Simulation summary

tetragonal rubidium chromium bromide (Rb2CrBr4) (space group I4/mmm) by HSE06 (remark: doubtful) => computed E_g 0.82 eV